Relaxed structures from a DFT study of these cases:
- H2 adsorbed on amorphous Si3N4 with 4.3 NH2 and 4.3 NH per nm², carrying the product of N-H* + Ru(acac)2(CO)2 → N-Ru(acac)(CO)2* + Hacac
- the reaction Ru(acac)(CO)2* + H2 → RuH(CO)2* + Hacac on amorphous Si3N4 with 4.3 NH2 and 4.3 NH per nm², carrying the product of N-H* + Ru(acac)2(CO)2 → N-Ru(acac)(CO)2* + Hacac

They can include metastable forms and reference structures, such as a clean host or a free molecule. Learned potentials proposed many of the starting structures, and made any amorphous part.

A slab (C7H62N92O4RuSi62), relaxed in r2SCAN+rVV10 with the first 78 atoms held:
228
Lattice="14.8504 0 0 -0.2059 15.6823 0 0 0 30" pbc="T T F"
H 13.02 4.703 6
H 5.492 12.544 6
H 11.577 2.737 6.169
H 2.224 5.796 6.18
H 4.048 10.578 6.169
H 9.546 13.637 6.18
H 4.895 0.087 6.398
H 6.408 2.757 6.417
H 12.217 7.928 6.398
H 13.73 10.598 6.417
H 0.223 4.558 6.589
H 7.545 12.399 6.589
H 4.157 3.87 6.727
H 11.479 11.711 6.727
H 0.017 7.137 6.786
H 7.34 14.978 6.786
Si 12.192 3.86 6.898
Si 4.664 11.701 6.898
H 9.923 7.277 7.009
H 2.395 15.118 7.009
H 13.265 0.943 7.178
H 5.736 8.784 7.178
N 12.342 7.451 7.282
N 4.814 15.292 7.282
H 1.965 1.413 7.474
N 8.97 2.868 7.483
N 0.587 4.529 7.536
Si 2.178 5.07 7.478
H 9.287 9.254 7.474
N 1.441 10.709 7.483
N 7.909 12.37 7.536
Si 9.501 12.911 7.478
N 3.631 4.099 7.553
H 8.647 6.42 7.608
H 5.314 6.986 7.606
N 10.953 11.94 7.553
H 1.118 14.262 7.608
H 12.636 14.827 7.606
Si 7.124 2.7 7.714
N 10.98 4.927 7.706
Si 14.446 10.541 7.714
N 3.452 12.768 7.706
N 5.484 6.014 7.828
N 12.807 13.855 7.828
Si 10.975 6.671 7.867
Si 13.918 7.426 7.882
Si 3.447 14.512 7.867
Si 6.389 15.267 7.882
N 8.33 5.551 8.019
N 0.802 13.392 8.019
N 13.073 3.293 8.275
N 5.545 11.134 8.275
N 2.119 1.667 8.433
Si 9.514 4.366 8.401
N 9.441 9.508 8.433
Si 1.986 12.207 8.401
N 6.909 1.189 8.522
Si 13.011 1.568 8.501
N 14.232 9.03 8.522
Si 5.483 9.409 8.501
Si 4.238 5.205 8.707
Si 11.56 13.046 8.707
Si 14.318 4.451 8.774
Si 6.811 5.541 8.783
N 2.79 6.118 8.839
Si 6.79 12.292 8.774
Si 14.133 13.382 8.783
N 10.112 13.959 8.839
Si 9.845 1.893 8.914
N 6.641 3.792 8.904
Si 2.317 9.735 8.914
N 13.963 11.633 8.904
N 11.346 1.037 8.985
N 3.818 8.878 8.985
N 14.023 6.166 9.137
N 6.495 14.007 9.137
N 10.729 7.092 9.543
N 3.201 14.934 9.543
Si 3.138 1.026 9.627
N 14.387 1.171 9.56
Si 0.961 2.194 9.616
Si 10.462 8.869 9.629
N 6.86 9.008 9.56
Si 8.285 10.036 9.617
N 9.849 3.393 9.783
Si 2.904 7.546 9.833
N 2.33 11.231 9.785
Si 10.227 15.387 9.839
N 9.029 0.712 9.896
N 1.5 8.546 9.887
N 4.622 1.684 10
Si 5.543 3.095 10.041
N 0.446 3.795 10.002
N 11.946 9.526 10.005
Si 12.869 10.937 10.042
N 7.772 11.633 9.997
Si 7.382 1.087 10.217
Si 14.707 8.925 10.215
N 4.676 4.534 10.343
N 6.419 6.384 10.32
N 12.001 12.374 10.344
N 13.739 14.232 10.317
N 2.147 1.864 10.804
Si 13.804 6.341 10.826
N 9.472 9.709 10.809
Si 6.273 14.187 10.824
Si 14.515 0.038 10.905
Si 6.985 7.872 10.897
N 6.794 2.488 11.093
Si 11.024 6.259 11.106
N 14.122 10.323 11.089
Si 3.494 14.096 11.1
N 6.357 0.115 11.254
N 12.517 5.327 11.295
N 13.682 7.95 11.253
N 4.982 13.168 11.267
Si 10.168 3.412 11.439
Si 2.66 11.253 11.444
Si 5.715 5.368 11.515
N 3.52 7.366 11.451
Si 13.044 13.211 11.509
N 10.848 15.213 11.456
Si 4.922 1.008 11.615
Si 0.694 4.334 11.631
N 0.401 5.981 11.621
N 8.427 7.31 11.618
Si 12.253 8.855 11.619
Si 8.03 12.186 11.621
N 7.716 13.819 11.596
N 0.899 15.137 11.612
N 11.692 2.647 11.783
N 9.952 5.091 11.757
N 4.194 10.508 11.806
N 2.428 12.928 11.761
N 11.08 7.67 12.148
N 3.546 15.506 12.142
N 2.301 4.316 12.24
N 9.634 12.177 12.242
N 13.703 0.766 12.273
Si 11.956 0.947 12.271
Si 2.687 2.648 12.262
N 6.162 8.586 12.265
Si 4.413 8.796 12.268
Si 10.016 10.51 12.26
Si 12.714 3.936 12.378
N 7.158 4.756 12.386
Si 8.517 5.784 12.428
Si 5.214 11.823 12.389
N 14.482 12.585 12.376
Si 0.988 13.614 12.423
N 9.08 2.669 12.53
Si 7.435 3.07 12.548
Si 3.092 5.911 12.52
H 0.423 6.403 12.543
N 1.563 10.47 12.503
Si -0.073 10.901 12.54
Si 10.431 13.774 12.543
H 7.863 14.305 12.475
N 4.34 2.335 12.58
N 14.379 3.477 12.589
N 11.669 10.185 12.582
N 6.876 11.303 12.579
Si 2.14 0.103 12.836
Si 9.467 7.959 12.841
N 4.737 5.644 12.902
N 12.082 13.513 12.899
H 9.464 2.008 13.193
Si 7.17 9.722 13.223
H 2.006 9.934 13.245
N 1.619 1.68 13.304
Si 14.711 1.907 13.277
N 8.948 9.546 13.318
H 4.76 2.549 13.478
H 12.092 10.363 13.485
H 5.065 5.148 13.718
H 12.415 13.039 13.725
H 1.954 7.538 13.777
N 9.458 14.356 13.823
N 11.36 0.978 13.909
N 2.193 6.551 13.864
N 9.003 6.639 13.88
N 3.789 8.844 13.886
N 1.467 14.469 13.879
N 6.741 2.486 14.03
N 12.165 4.228 14
N 14.102 10.332 14.036
N 4.784 12.4 13.953
H 11.226 4.602 14.072
H 3.868 12.804 14.078
H 6.842 1.497 14.224
H 9.637 15.274 14.206
H 11.529 1.899 14.306
H 3.867 7.992 14.425
H 14.457 9.453 14.394
H 4.251 9.587 14.403
H 11.793 0.291 14.516
H 9.024 13.706 14.458
H 12.781 4.767 14.595
H 9.583 6.259 14.614
H 2.042 14.092 14.618
H 5.063 11.839 14.746
N 6.529 9.641 14.832
H 14.146 11.018 14.778
N 14.272 1.942 14.925
H 7.024 3.004 14.851
H 6.344 8.693 15.137
H 13.412 2.378 15.218
H 14.545 1.177 15.521
O 3.093 3.253 15.499
C 2.565 4.27 15.488
H 7.148 10.067 15.512
Ru 1.867 5.978 15.692
H 1.668 10.521 15.717
O 1.344 7.991 15.911
C 0.268 5.307 16.268
O 14.05 4.939 16.503
C 1.387 10.193 16.72
H 0.307 10.325 16.82
C 1.718 8.737 16.875
H 1.884 10.809 17.466
O 2.625 5.98 17.637
C 2.385 8.323 18.032
C 2.776 7.017 18.354
H 2.622 9.09 18.755
H 4.436 6.303 19.477
C 3.462 6.758 19.665
H 2.878 6.036 20.238
H 3.591 7.665 20.251

A slab (C7H64N92O4RuSi62), relaxed in r2SCAN+rVV10 with the first 78 atoms held:
230
Lattice="14.8504 0 0 -0.2059 15.6823 0 0 0 30" pbc="T T F"
H 13.02 4.703 6
H 5.492 12.544 6
H 11.577 2.737 6.169
H 2.224 5.796 6.18
H 4.048 10.578 6.169
H 9.546 13.637 6.18
H 4.895 0.087 6.398
H 6.408 2.757 6.417
H 12.217 7.928 6.398
H 13.73 10.598 6.417
H 0.223 4.558 6.589
H 7.545 12.399 6.589
H 4.157 3.87 6.727
H 11.479 11.711 6.727
H 0.017 7.137 6.786
H 7.34 14.978 6.786
Si 12.192 3.86 6.898
Si 4.664 11.701 6.898
H 9.923 7.277 7.009
H 2.395 15.118 7.009
H 13.265 0.943 7.178
H 5.736 8.784 7.178
N 12.342 7.451 7.282
N 4.814 15.292 7.282
H 1.965 1.413 7.474
N 8.97 2.868 7.483
N 0.587 4.529 7.536
Si 2.178 5.07 7.478
H 9.287 9.254 7.474
N 1.441 10.709 7.483
N 7.909 12.37 7.536
Si 9.501 12.911 7.478
N 3.631 4.099 7.553
H 8.647 6.42 7.608
H 5.314 6.986 7.606
N 10.953 11.94 7.553
H 1.118 14.262 7.608
H 12.636 14.827 7.606
Si 7.124 2.7 7.714
N 10.98 4.927 7.706
Si 14.446 10.541 7.714
N 3.452 12.768 7.706
N 5.484 6.014 7.828
N 12.807 13.855 7.828
Si 10.975 6.671 7.867
Si 13.918 7.426 7.882
Si 3.447 14.512 7.867
Si 6.389 15.267 7.882
N 8.33 5.551 8.019
N 0.802 13.392 8.019
N 13.073 3.293 8.275
N 5.545 11.134 8.275
N 2.119 1.667 8.433
Si 9.514 4.366 8.401
N 9.441 9.508 8.433
Si 1.986 12.207 8.401
N 6.909 1.189 8.522
Si 13.011 1.568 8.501
N 14.232 9.03 8.522
Si 5.483 9.409 8.501
Si 4.238 5.205 8.707
Si 11.56 13.046 8.707
Si 14.318 4.451 8.774
Si 6.811 5.541 8.783
N 2.79 6.118 8.839
Si 6.79 12.292 8.774
Si 14.133 13.382 8.783
N 10.112 13.959 8.839
Si 9.845 1.893 8.914
N 6.641 3.792 8.904
Si 2.317 9.735 8.914
N 13.963 11.633 8.904
N 11.346 1.037 8.985
N 3.818 8.878 8.985
N 14.023 6.166 9.137
N 6.495 14.007 9.137
N 10.729 7.092 9.543
N 3.201 14.934 9.543
Si 3.14 1.028 9.628
N 14.392 1.17 9.555
Si 0.964 2.198 9.617
Si 10.462 8.869 9.628
N 6.862 9.008 9.557
Si 8.285 10.035 9.617
N 9.846 3.392 9.782
Si 2.901 7.544 9.844
N 2.313 11.234 9.781
Si 10.225 15.387 9.838
N 9.029 0.713 9.898
N 1.499 8.55 9.889
N 4.627 1.68 9.997
Si 5.54 3.096 10.04
N 0.449 3.797 10.004
N 11.947 9.526 9.998
Si 12.866 10.938 10.039
N 7.773 11.633 9.996
Si 7.381 1.089 10.218
Si 14.706 8.926 10.215
N 4.677 4.536 10.345
N 6.427 6.381 10.319
N 12.001 12.377 10.344
N 13.742 14.231 10.315
N 2.151 1.87 10.807
Si 13.818 6.341 10.831
N 9.473 9.709 10.81
Si 6.281 14.188 10.826
Si 14.519 0.037 10.896
Si 6.985 7.874 10.898
N 6.787 2.488 11.101
Si 11.037 6.258 11.102
N 14.11 10.321 11.096
Si 3.5 14.099 11.099
N 6.362 0.114 11.256
N 12.527 5.326 11.295
N 13.685 7.951 11.252
N 4.992 13.172 11.282
Si 10.172 3.411 11.435
Si 2.651 11.257 11.431
Si 5.73 5.357 11.515
N 3.508 7.381 11.47
Si 13.048 13.211 11.509
N 10.845 15.211 11.455
Si 4.928 1.014 11.617
Si 0.705 4.342 11.636
N 0.411 5.983 11.615
N 8.426 7.315 11.627
Si 12.259 8.859 11.613
Si 8.027 12.182 11.622
N 7.722 13.817 11.598
N 0.902 15.14 11.61
N 4.184 10.504 11.747
N 11.693 2.64 11.772
N 9.962 5.091 11.751
N 2.436 12.93 11.759
N 11.087 7.671 12.143
N 3.551 15.508 12.142
Si 4.418 8.808 12.241
N 9.632 12.175 12.245
N 13.699 0.764 12.257
Si 11.955 0.942 12.264
Si 2.688 2.658 12.268
N 2.304 4.325 12.272
N 6.161 8.598 12.258
Si 10.021 10.511 12.262
Si 12.718 3.927 12.366
N 7.182 4.76 12.381
Si 8.534 5.787 12.422
Si 5.204 11.786 12.36
N 14.49 12.589 12.372
Si 0.996 13.617 12.421
N 9.087 2.668 12.531
Si 7.444 3.077 12.549
H 0.544 6.443 12.514
N 1.562 10.489 12.504
Si -0.076 10.907 12.539
Si 10.434 13.771 12.542
H 7.886 14.308 12.473
N 4.331 2.322 12.59
N 14.381 3.473 12.585
Si 3.109 5.929 12.59
N 11.67 10.181 12.582
N 6.865 11.298 12.572
Si 2.143 0.106 12.835
Si 9.478 7.961 12.837
N 4.758 5.6 12.888
N 12.084 13.506 12.896
H 9.464 1.99 13.18
Si 7.187 9.72 13.249
H 1.979 9.905 13.221
N 1.61 1.681 13.306
Si 14.701 1.886 13.261
N 8.961 9.545 13.322
H 4.811 2.637 13.426
H 12.123 10.424 13.457
H 12.43 13.063 13.734
H 5.149 5.424 13.8
N 9.459 14.366 13.821
N 11.395 0.97 13.915
N 2.211 6.561 13.902
N 9.032 6.632 13.884
N 3.84 8.931 13.872
N 1.481 14.467 13.873
N 6.742 2.516 14.034
N 12.134 4.199 13.985
H 11.154 4.456 14.02
H 2.293 7.573 13.97
N 14.093 10.339 14.037
N 4.66 12.121 13.981
H 3.872 12.754 14.045
H 9.71 15.265 14.213
H 6.874 1.541 14.273
H 11.539 1.903 14.294
H 14.284 9.373 14.279
H 4.061 9.845 14.267
H 11.909 0.329 14.511
H 12.658 4.87 14.529
H 4.091 8.188 14.506
H 9.111 13.702 14.497
H 9.671 6.237 14.56
H 5.39 12.412 14.617
H 2.046 14.087 14.617
H 6.965 3.085 14.84
H 14.332 10.918 14.832
N 14.208 1.781 14.905
N 6.758 9.627 14.903
H 13.499 2.427 15.222
H 5.876 9.255 15.212
O 2.962 3.018 15.519
C 2.623 4.11 15.529
H 7.514 9.345 15.507
H 0.122 1.726 15.56
H 6.957 6.819 15.666
C 0.462 5.717 15.806
O 14.169 5.655 15.799
Ru 2.303 5.921 15.847
O 4.394 6.152 15.864
H 2.803 10.615 16.279
O 2.169 7.93 16.38
C 5.022 7.037 16.537
C 6.495 6.798 16.66
C 3.117 8.616 16.881
H 6.659 5.799 17.071
C 4.439 8.185 17.088
C 2.761 10.035 17.208
H 6.983 7.537 17.293
H 1.983 5.617 17.615
H 2.797 5.618 17.586
H 5.101 8.877 17.591
H 1.741 10.089 17.587
H 3.456 10.481 17.916

A slab (C7H64N92O4RuSi62), relaxed in r2SCAN+rVV10 with the first 78 atoms held:
230
Lattice="14.8504 0 0 -0.2059 15.6823 0 0 0 30" pbc="T T F"
H 13.02 4.703 6
H 5.492 12.544 6
H 11.577 2.737 6.169
H 2.224 5.796 6.18
H 4.048 10.578 6.169
H 9.546 13.637 6.18
H 4.895 0.087 6.398
H 6.408 2.757 6.417
H 12.217 7.928 6.398
H 13.73 10.598 6.417
H 0.223 4.558 6.589
H 7.545 12.399 6.589
H 4.157 3.87 6.727
H 11.479 11.711 6.727
H 0.017 7.137 6.786
H 7.34 14.978 6.786
Si 12.192 3.86 6.898
Si 4.664 11.701 6.898
H 9.923 7.277 7.009
H 2.395 15.118 7.009
H 13.265 0.943 7.178
H 5.736 8.784 7.178
N 12.342 7.451 7.282
N 4.814 15.292 7.282
H 1.965 1.413 7.474
N 8.97 2.868 7.483
N 0.587 4.529 7.536
Si 2.178 5.07 7.478
H 9.287 9.254 7.474
N 1.441 10.709 7.483
N 7.909 12.37 7.536
Si 9.501 12.911 7.478
N 3.631 4.099 7.553
H 8.647 6.42 7.608
H 5.314 6.986 7.606
N 10.953 11.94 7.553
H 1.118 14.262 7.608
H 12.636 14.827 7.606
Si 7.124 2.7 7.714
N 10.98 4.927 7.706
Si 14.446 10.541 7.714
N 3.452 12.768 7.706
N 5.484 6.014 7.828
N 12.807 13.855 7.828
Si 10.975 6.671 7.867
Si 13.918 7.426 7.882
Si 3.447 14.512 7.867
Si 6.389 15.267 7.882
N 8.33 5.551 8.019
N 0.802 13.392 8.019
N 13.073 3.293 8.275
N 5.545 11.134 8.275
N 2.119 1.667 8.433
Si 9.514 4.366 8.401
N 9.441 9.508 8.433
Si 1.986 12.207 8.401
N 6.909 1.189 8.522
Si 13.011 1.568 8.501
N 14.232 9.03 8.522
Si 5.483 9.409 8.501
Si 4.238 5.205 8.707
Si 11.56 13.046 8.707
Si 14.318 4.451 8.774
Si 6.811 5.541 8.783
N 2.79 6.118 8.839
Si 6.79 12.292 8.774
Si 14.133 13.382 8.783
N 10.112 13.959 8.839
Si 9.845 1.893 8.914
N 6.641 3.792 8.904
Si 2.317 9.735 8.914
N 13.963 11.633 8.904
N 11.346 1.037 8.985
N 3.818 8.878 8.985
N 14.023 6.166 9.137
N 6.495 14.007 9.137
N 10.729 7.092 9.543
N 3.201 14.934 9.543
Si 3.141 1.027 9.626
N 14.388 1.171 9.56
Si 0.963 2.197 9.617
Si 10.463 8.869 9.628
N 6.86 9.009 9.561
Si 8.286 10.035 9.617
N 9.848 3.393 9.782
Si 2.899 7.542 9.845
N 2.327 11.233 9.786
Si 10.226 15.387 9.838
N 9.03 0.713 9.899
N 1.498 8.549 9.888
N 4.628 1.68 9.996
Si 5.541 3.095 10.04
N 0.446 3.795 10.004
N 11.946 9.526 10.001
Si 12.867 10.938 10.04
N 7.779 11.634 9.991
Si 7.381 1.089 10.217
Si 14.705 8.925 10.215
N 4.676 4.534 10.343
N 6.422 6.381 10.32
N 12.001 12.375 10.345
N 13.738 14.234 10.316
N 2.153 1.869 10.801
Si 13.815 6.342 10.831
N 9.473 9.708 10.81
Si 6.276 14.191 10.824
Si 14.516 0.039 10.902
Si 6.983 7.871 10.896
N 6.793 2.49 11.096
Si 11.032 6.259 11.104
N 14.113 10.321 11.096
Si 3.497 14.1 11.098
N 6.36 0.116 11.257
N 12.522 5.329 11.297
N 13.681 7.952 11.254
N 4.985 13.172 11.266
Si 10.17 3.411 11.435
Si 2.662 11.259 11.443
Si 5.72 5.359 11.515
N 3.503 7.378 11.472
Si 13.046 13.212 11.509
N 10.85 15.21 11.455
Si 4.924 1.011 11.616
Si 0.705 4.346 11.632
N 0.412 5.987 11.609
N 8.424 7.313 11.623
Si 12.254 8.857 11.616
Si 8.036 12.191 11.612
N 7.724 13.824 11.588
N 0.9 15.138 11.605
N 9.957 5.092 11.75
N 11.694 2.64 11.771
N 4.195 10.514 11.8
N 2.433 12.933 11.76
N 11.081 7.672 12.146
N 3.546 15.509 12.139
N 9.637 12.177 12.24
N 13.704 0.767 12.273
Si 11.956 0.944 12.265
Si 2.689 2.657 12.26
N 2.305 4.321 12.259
N 6.162 8.591 12.264
Si 4.41 8.802 12.254
Si 10.018 10.51 12.261
Si 12.713 3.93 12.369
N 7.172 4.758 12.384
Si 8.526 5.784 12.421
Si 5.217 11.827 12.383
N 14.488 12.589 12.373
Si 0.993 13.618 12.419
N 9.087 2.676 12.536
Si 7.441 3.074 12.548
H 0.537 6.434 12.516
N 1.566 10.488 12.509
Si -0.072 10.907 12.539
Si 10.436 13.772 12.542
H 7.87 14.308 12.469
N 4.336 2.328 12.583
N 14.378 3.488 12.589
Si 3.098 5.924 12.592
N 11.666 10.179 12.586
N 6.88 11.31 12.563
Si 2.139 0.109 12.828
Si 9.469 7.962 12.838
N 4.753 5.621 12.892
N 12.086 13.51 12.9
H 9.463 1.986 13.174
Si 7.171 9.732 13.212
H 1.99 9.915 13.232
N 1.61 1.681 13.292
Si 14.709 1.915 13.268
N 8.946 9.547 13.319
H 4.797 2.613 13.439
H 12.121 10.423 13.459
H 12.42 13.031 13.723
H 5.123 5.329 13.784
N 9.462 14.349 13.824
N 11.354 0.972 13.902
N 2.176 6.515 13.906
N 9.016 6.635 13.883
N 3.822 8.844 13.886
N 1.468 14.475 13.875
N 6.738 2.499 14.029
N 12.116 4.193 13.983
H 11.136 4.451 14.012
H 2.199 7.527 13.992
N 14.092 10.338 14.036
N 4.793 12.393 13.953
H 3.873 12.782 14.092
H 6.826 1.511 14.232
H 9.629 15.269 14.208
H 11.529 1.889 14.304
H 14.276 9.371 14.275
H 4.006 7.997 14.411
H 4.263 9.614 14.38
H 9.015 13.698 14.448
H 11.777 0.276 14.506
H 12.637 4.855 14.541
H 9.645 6.244 14.57
H 2.053 14.099 14.607
H 5.097 11.833 14.738
H 7.007 3.026 14.849
N 6.538 9.704 14.827
H 14.338 10.912 14.832
N 14.26 1.969 14.922
H 6.245 8.792 15.146
H 13.383 2.41 15.156
H 14.432 1.148 15.484
O 2.964 2.951 15.504
C 2.587 4.029 15.513
H 7.202 10.072 15.498
H 6.903 6.671 15.662
O 14.117 5.62 15.804
C 0.41 5.65 15.799
Ru 2.251 5.839 15.844
O 4.345 6.059 15.879
H 2.614 10.492 16.253
O 2.113 7.842 16.392
C 4.97 6.954 16.54
C 6.447 6.723 16.658
C 3.064 8.531 16.881
H 6.615 5.753 17.131
C 4.388 8.104 17.085
H 6.947 7.498 17.236
C 2.702 9.951 17.201
H 1.913 5.46 17.586
H 2.724 5.551 17.584
H 5.053 8.805 17.57
H 1.728 9.988 17.688
H 3.452 10.444 17.815

A slab (C7H62N92O4RuSi62), relaxed in r2SCAN+rVV10 with the first 78 atoms held:
228
Lattice="14.8504 0 0 -0.2059 15.6823 0 0 0 30" pbc="T T F"
H 13.02 4.703 6
H 5.492 12.544 6
H 11.577 2.737 6.169
H 2.224 5.796 6.18
H 4.048 10.578 6.169
H 9.546 13.637 6.18
H 4.895 0.087 6.398
H 6.408 2.757 6.417
H 12.217 7.928 6.398
H 13.73 10.598 6.417
H 0.223 4.558 6.589
H 7.545 12.399 6.589
H 4.157 3.87 6.727
H 11.479 11.711 6.727
H 0.017 7.137 6.786
H 7.34 14.978 6.786
Si 12.192 3.86 6.898
Si 4.664 11.701 6.898
H 9.923 7.277 7.009
H 2.395 15.118 7.009
H 13.265 0.943 7.178
H 5.736 8.784 7.178
N 12.342 7.451 7.282
N 4.814 15.292 7.282
H 1.965 1.413 7.474
N 8.97 2.868 7.483
N 0.587 4.529 7.536
Si 2.178 5.07 7.478
H 9.287 9.254 7.474
N 1.441 10.709 7.483
N 7.909 12.37 7.536
Si 9.501 12.911 7.478
N 3.631 4.099 7.553
H 8.647 6.42 7.608
H 5.314 6.986 7.606
N 10.953 11.94 7.553
H 1.118 14.262 7.608
H 12.636 14.827 7.606
Si 7.124 2.7 7.714
N 10.98 4.927 7.706
Si 14.446 10.541 7.714
N 3.452 12.768 7.706
N 5.484 6.014 7.828
N 12.807 13.855 7.828
Si 10.975 6.671 7.867
Si 13.918 7.426 7.882
Si 3.447 14.512 7.867
Si 6.389 15.267 7.882
N 8.33 5.551 8.019
N 0.802 13.392 8.019
N 13.073 3.293 8.275
N 5.545 11.134 8.275
N 2.119 1.667 8.433
Si 9.514 4.366 8.401
N 9.441 9.508 8.433
Si 1.986 12.207 8.401
N 6.909 1.189 8.522
Si 13.011 1.568 8.501
N 14.232 9.03 8.522
Si 5.483 9.409 8.501
Si 4.238 5.205 8.707
Si 11.56 13.046 8.707
Si 14.318 4.451 8.774
Si 6.811 5.541 8.783
N 2.79 6.118 8.839
Si 6.79 12.292 8.774
Si 14.133 13.382 8.783
N 10.112 13.959 8.839
Si 9.845 1.893 8.914
N 6.641 3.792 8.904
Si 2.317 9.735 8.914
N 13.963 11.633 8.904
N 11.346 1.037 8.985
N 3.818 8.878 8.985
N 14.023 6.166 9.137
N 6.495 14.007 9.137
N 10.729 7.092 9.543
N 3.201 14.934 9.543
Si 3.138 1.026 9.627
N 14.387 1.171 9.56
Si 0.961 2.194 9.616
Si 10.462 8.869 9.629
N 6.86 9.008 9.56
Si 8.285 10.036 9.617
N 9.849 3.393 9.783
Si 2.904 7.546 9.833
N 2.33 11.231 9.785
Si 10.227 15.387 9.839
N 9.029 0.712 9.896
N 1.5 8.546 9.887
N 4.622 1.684 10
Si 5.543 3.095 10.041
N 0.446 3.795 10.002
N 11.946 9.526 10.005
Si 12.869 10.937 10.042
N 7.772 11.633 9.997
Si 7.382 1.087 10.217
Si 14.707 8.925 10.215
N 4.676 4.534 10.343
N 6.418 6.384 10.32
N 12.001 12.374 10.344
N 13.739 14.232 10.317
N 2.147 1.864 10.804
Si 13.804 6.341 10.826
N 9.472 9.709 10.809
Si 6.273 14.187 10.824
Si 14.515 0.038 10.905
Si 6.985 7.872 10.897
N 6.794 2.488 11.093
Si 11.024 6.259 11.106
N 14.122 10.323 11.089
Si 3.494 14.096 11.1
N 6.358 0.115 11.254
N 12.517 5.327 11.295
N 13.682 7.95 11.253
N 4.982 13.168 11.267
Si 10.168 3.412 11.439
Si 2.66 11.253 11.444
Si 5.715 5.367 11.514
N 3.519 7.366 11.453
Si 13.044 13.211 11.509
N 10.848 15.213 11.456
Si 4.922 1.008 11.615
Si 0.694 4.334 11.632
N 0.4 5.981 11.622
N 8.427 7.31 11.618
Si 12.253 8.855 11.619
Si 8.03 12.186 11.621
N 7.716 13.819 11.596
N 0.899 15.137 11.612
N 11.692 2.647 11.782
N 9.952 5.091 11.757
N 4.194 10.508 11.806
N 2.428 12.928 11.761
N 11.08 7.67 12.147
N 3.546 15.506 12.142
N 2.301 4.316 12.24
N 9.634 12.177 12.242
N 13.703 0.766 12.272
Si 11.956 0.947 12.27
Si 2.687 2.648 12.262
N 6.161 8.586 12.265
Si 4.412 8.797 12.269
Si 10.016 10.51 12.26
Si 12.714 3.935 12.378
N 7.158 4.756 12.386
Si 8.517 5.784 12.428
Si 5.214 11.823 12.389
N 14.482 12.585 12.376
Si 0.988 13.614 12.423
N 9.08 2.669 12.529
Si 7.435 3.07 12.548
Si 3.092 5.911 12.522
H 0.422 6.403 12.544
N 1.563 10.47 12.502
Si -0.073 10.902 12.54
Si 10.431 13.774 12.543
H 7.863 14.305 12.475
N 4.34 2.335 12.579
N 14.379 3.476 12.589
N 11.669 10.185 12.582
N 6.876 11.303 12.579
Si 2.14 0.103 12.836
Si 9.467 7.959 12.841
N 4.737 5.644 12.902
N 12.082 13.514 12.899
H 9.464 2.008 13.194
Si 7.17 9.722 13.223
H 2.006 9.937 13.247
N 1.619 1.68 13.304
Si 14.711 1.906 13.277
N 8.948 9.546 13.318
H 4.76 2.548 13.478
H 12.092 10.364 13.485
H 5.066 5.148 13.718
H 12.415 13.039 13.725
H 1.952 7.535 13.784
N 9.458 14.357 13.822
N 11.361 0.979 13.909
N 2.195 6.548 13.868
N 9.003 6.639 13.88
N 3.789 8.845 13.887
N 1.468 14.469 13.879
N 6.741 2.486 14.03
N 12.165 4.227 14
N 14.103 10.333 14.037
N 4.785 12.4 13.953
H 11.228 4.605 14.071
H 3.868 12.804 14.078
H 6.846 1.498 14.226
H 9.639 15.274 14.205
H 11.528 1.901 14.304
H 3.866 7.992 14.426
H 14.457 9.453 14.394
H 4.25 9.587 14.404
H 11.795 0.293 14.517
H 9.025 13.707 14.458
H 12.783 4.761 14.597
H 9.583 6.259 14.614
H 2.044 14.092 14.617
H 5.064 11.84 14.746
N 6.529 9.641 14.832
H 14.149 11.019 14.778
N 14.275 1.938 14.926
H 7.019 3.007 14.851
H 6.343 8.692 15.135
H 13.412 2.365 15.223
H 14.559 1.175 15.52
O 3.111 3.246 15.492
C 2.579 4.262 15.484
H 7.149 10.064 15.512
Ru 1.875 5.967 15.695
H 1.633 10.515 15.783
O 1.34 7.975 15.925
C 0.278 5.29 16.266
O 14.06 4.918 16.498
C 1.325 10.162 16.769
H 0.239 10.27 16.832
C 1.681 8.711 16.909
H 1.782 10.774 17.543
O 2.632 5.961 17.641
C 2.334 8.291 18.071
C 2.75 6.989 18.377
H 2.543 9.05 18.81
H 4.364 6.209 19.526
C 3.417 6.722 19.697
H 2.788 6.047 20.282
H 3.589 7.633 20.265
